Simulation summary

Calculations on ZnIrCrTi (F-43m) (-3% uniaxial strain along [001]) with GGA-PBEsol yield a mean atomic volume of 13.7 Å³/atom. Calculations on Pb4Se3Te (Pmmm) with MACE-MPA-0 (machine-learned potential) yield a mean atomic volume of 31.6 Å³/atom. Calculations on TiHfCd2O6 (R3) (+3% uniaxial strain along [0001]) with PET-OMat-S (machine-learned potential) yield a mean atomic volume of 13.1 Å³/atom. With GGA-PBEsol, we obtain for Ag3CuCl8 (R-3m) a mean atomic volume of 20.5 Å³/atom.